First-principles data

tetragonal Fe3Co (space group #123) was studied in DFT (r2SCAN), where its calculated density equals 8.17 g/cm3, its signed distance to the hull of all other phases (positive above) equals -1 meV/atom and its electronic density of states at the Fermi level N(EF) equals 0.32 per eV per atom.

Within DFT (r2SCAN), tetragonal Ba2PbCeO6 (space group #87) is found to have a calculated density of 7.25 g/cm3, a signed distance to the hull of all other phases (positive above) of -24 meV/atom and a cohesive energy of the solid of 5.49 eV atom⁻¹.